DFT results

Q: What does HSE06+D3(BJ) give for Zr2PbGeS6Se2 [Cm] (remark: doubtful: the cell and its end members may not have kept one structure)?
A: The energy of mixing ΔE_mix (reference states: ZrGeS3Se and ZrPbS3Se, both in space group Cmc21) is 15.49 meV per atom.